Formula  Space group  System  Functional  Remark  Electron band mass [m_e]  experiment
rhombohedral barium metatitanate  -  -  GGA-PBE  -  1.05  BaTiO3 (phase not stated): electron mass 10 m_e (smallest effective mass, slightly oxygen-deficient)
Pb5STe4  I4/mmm, no. 139  ε_biax = +1.5% in the (001) plane  r²SCAN  -  0.25  -
CsKPtF6  F-43m  -  GGA-PBEsol  -  2.28  -
Rb2TeCl3Br3  R3m  -  LAK  doubtful  0.47  -
Ba2O9SrTi3  P3m1, no. 156  -  GGA-PBE  -  1.33  -
HfO8Si3  P2, no. 3  ε_biax = +1.5% in the (001) plane  DFT-LDA  -  0.51  -
MgO2Zn  C2/m, no. 12  ε = -3.6% along [100], all other strain components zero  GGA-PBEsol  -  0.29  -
Sr2AlSbO6  Fm-3m  at 20 GPa  GGA-PBE  -  0.35  -